{"compound": "Mg2SSe", "space_group": "R3m", "system": "Sb substituting for Mg (next to 3 S and 1 Se), 1 in 14", "method": "LDA", "remark": "doubtful: it includes the strain energy of another functional's geometry", "substitution energy [eV]": 3.99}
{"compound": "SnGeS4", "space_group": "I41/a", "system": "Sb substituting for Ge, 1 in 10", "method": "revPBE+D3(BJ)", "remark": "doubtful: it includes the strain energy of another functional's geometry", "substitution energy [eV]": 1.59}
{"compound": "Nb₄WCN₄", "space_group": "P3m1", "system": "F_C defect, 1 in 4", "method": "r2SCAN+SOC", "remark": "doubtful: it includes the strain energy of another functional's geometry", "substitution energy [eV]": -1.08}
{"compound": "Hf₂TiC₃", "space_group": "P3̄m1", "system": "N_C defect (next to 3 Hf and 3 Ti), 1 in 12", "method": "PBE", "substitution energy [eV]": -1.99}
{"compound": "ScAl", "space_group": "R-3m", "system": "Zn substituting for Al, under +4.5% of biaxial strain in the (111) plane, 1 in 16", "method": "PBEsol", "substitution energy [eV]": 0.11}
{"compound": "Cd₂Sn₂AsP₃", "space_group": "C2", "system": "Al_Cd defect, 1 in 8", "method": "PBE", "remark": "doubtful", "substitution energy [eV]": -0.19}
{"compound": "Sc4GaN5", "space_group": "R-3m", "system": "Al substituting for Ga, 1 in 4", "method": "MACE-MPA-0 (machine-learned potential)", "substitution energy [eV]": -2.05}
{"compound": "Ti₆CN₅", "space_group": "P1̄", "system": "O_N defect (site 1 of 3), 1 in 10", "method": "r2SCAN", "substitution energy [eV]": -1.63}
{"compound": "beta-InSe", "system": "As_Se defect, 1 in 16", "method": "PET-OMat-S+D3(BJ) (machine-learned potential)", "substitution energy [eV]": 1.40}
{"compound": "TiTaC₂", "space_group": "R3̄m", "system": "Cl_C defect, 1 in 14", "method": "PBE", "substitution energy [eV]": 2.05}
{"compound": "SnSi4C5", "space_group": "R3m", "system": "B substituting for C (site 3 of 5), 1 in 20", "method": "LDA", "remark": "doubtful", "substitution energy [eV]": 0.83}
{"compound": "NiSi₂", "space_group": "Fm3̄m", "system": "In_Si defect, 1 in 16", "method": "PBE", "substitution energy [eV]": 1.05}
{"compound": "WMoSe₄", "space_group": "P6̄m2", "system": "P_Se defect (next to 3 Mo), under -1.6% of biaxial strain in the (0001) plane, 1 in 16", "method": "PBE+D3(BJ)", "substitution energy [eV]": 1.19}
{"compound": "β-Si₃N₄", "system": "In_Si defect, 1 in 12", "method": "MACE-MPA-0 (machine-learned potential)", "substitution energy [eV]": 5.48}
{"compound": "In₄PN₃", "space_group": "P4̄3m", "system": "Te_P defect, 1 in 4", "method": "SCAN", "remark": "doubtful: it includes the strain energy of another functional's geometry", "substitution energy [eV]": 0.90}
{"compound": "Ga₂AlSb₃", "space_group": "P1", "system": "Cd_Ga defect (site 2 of 4), 1 in 8", "method": "SevenNet-l3i5 (machine-learned potential)", "substitution energy [eV]": 0.08}
{"compound": "GeSi₂", "space_group": "P3m1", "system": "P_Si defect (next to 4 Si), 1 in 16", "method": "PBEsol", "substitution energy [eV]": 0.24}
{"compound": "alpha-Al₂O₃", "space_group": "R3̄c", "system": "Ga_Al defect, 1 in 16", "method": "LDA", "remark": "doubtful: it includes the strain energy of another functional's geometry", "substitution energy [eV]": 3.30}
{"compound": "Ti₂ZrN₃", "space_group": "I4/mmm", "system": "Na_Ti defect, 1 in 10", "method": "PET-OMAD-S (machine-learned potential)", "substitution energy [eV]": 2.94}
{"compound": "Mg₃GaAlO₆", "space_group": "R3m", "system": "F_O defect (site 4 of 6), 1 in 24", "method": "PBE", "substitution energy [eV]": 1.83}
{"compound": "TaBGe₂", "space_group": "P3m1", "system": "P_Ge defect (7-fold site), 1 in 18", "method": "r2SCAN", "substitution energy [eV]": -0.05}
{"compound": "GaAlPSb", "space_group": "R3m", "system": "O_P defect, 1 in 7", "method": "r2SCAN", "remark": "doubtful: it includes the strain energy of another functional's geometry", "substitution energy [eV]": -0.86}
{"compound": "InGaZnO₄", "space_group": "R3m", "system": "Sn_Ga defect, 1 in 4", "method": "PET-OMat-S (machine-learned potential)", "substitution energy [eV]": 1.74}
{"compound": "K₂NaGaAs₂", "space_group": "C2/c", "system": "Pb_Ga defect, 1 in 4", "method": "MACE-MPA-0+D3(BJ) (machine-learned potential)", "substitution energy [eV]": 1.15}